Simulation summary

When AuIn₂ (No. 62) ((100)-plane biaxial strain: +0.8%) is calculated with DFT-PBEsol, the density of states within about 0.4 eV of the Fermi level is 0.387 states/eV per atom, the energy relative to the unstrained cell is 0.793 meV/atom and the mean in-plane stress, positive in tension is 0.622 GPa.
When epsilon-Au₃In (shear strain of +2.25% between the [010] and [100] directions) is calculated with DFT (LDA), the density of states within about 0.2 eV of the Fermi level is 0.306 states/eV per atom.
When HS₂V (No. 160) (with the lattice vectors of NbS₂H) is calculated with PBEsol+DMFT, the largest lasting moment of a d shell in the paramagnet is 0.034 μB and the largest instantaneous moment of a d shell is 1.745 μB.
We ran DFT-PBEsol on F₂OSb₂Sr₂Ti₂ (No. 139) ((001)-plane biaxial strain: +2%) and found that its calculated band gap is 0.0 eV.